Computed values

Compound, Symmetry, Theory, Result
Ag3 La1, Cmcm, DFT-r2SCAN, interband ε2 at 0.5 eV 73; interband ε2 at 0.75 eV 49; interband ε2 at 1 eV 34; interband ε2 at 1.25 eV 27; interband ε2 at 1.5 eV 21; interband ε2 at 2 eV 12
Mg4 Zn3, P63/m, DFT-r2SCAN, interband ε2 at 3 eV 6.2; interband ε2 at 5 eV 1.0
Bi1 Ho1 Pt1, F-43m, DFT-r2SCAN, interband ε2 at 0.5 eV 13; interband ε2 at 0.75 eV 11; interband ε2 at 1 eV 10; interband ε2 at 1.25 eV 10; interband ε2 at 1.5 eV 11; interband ε2 at 2 eV 19
Ag8 Al4 Sc1, I4/mmm, DFT-r2SCAN, interband ε2 at 0.5 eV 88; interband ε2 at 0.75 eV 46; interband ε2 at 1 eV 42; interband ε2 at 1.25 eV 36; interband ε2 at 1.5 eV 22; interband ε2 at 2 eV 15
Cu1 Ga3 Si2 Y3, P-62m, DFT-r2SCAN, interband ε2 at 3 eV 20; interband ε2 at 5 eV 7.9
Al3 Co2 Zn1, P4/mmm, DFT-r2SCAN, interband ε2 at 0.5 eV 50; interband ε2 at 0.75 eV 35; interband ε2 at 1 eV 41; interband ε2 at 1.25 eV 41; interband ε2 at 1.5 eV 32; interband ε2 at 2 eV 21
N5 Sc4 Ta1, Immm, DFT-r2SCAN, interband ε2 at 0.5 eV 4.0; interband ε2 at 0.75 eV 12; interband ε2 at 1 eV 26; interband ε2 at 1.25 eV 20; interband ε2 at 1.5 eV 7.5; interband ε2 at 2 eV 2.1
Ca3PdAl3, C2/m, DFT-r2SCAN, interband ε2 at 0.5 eV 58; interband ε2 at 0.75 eV 40; interband ε2 at 1 eV 32; interband ε2 at 1.25 eV 26; interband ε2 at 1.5 eV 24; interband ε2 at 2 eV 12
Fe2CoGa, F-43m, DFT-r2SCAN, interband ε2 at 0.5 eV 26; interband ε2 at 0.75 eV 10; interband ε2 at 1 eV 3.8; interband ε2 at 1.25 eV 6.2; interband ε2 at 1.5 eV 27; interband ε2 at 2 eV 23
Ag11 Sr3, Immm, DFT-r2SCAN, interband ε2 at 3 eV 3.2; interband ε2 at 5 eV 3.7
Ba1 Bi1 Rh1 Sb1, P4/nmm, r²SCAN+rVV10, interband ε2 at 3 eV 6.1; interband ε2 at 5 eV 6.6
C2 Ge1 Si1 Ta4, P-6m2, DFT-r2SCAN, interband ε2 at 0.5 eV 35; interband ε2 at 0.75 eV 38; interband ε2 at 1 eV 38; interband ε2 at 1.25 eV 28; interband ε2 at 1.5 eV 25; interband ε2 at 2 eV 24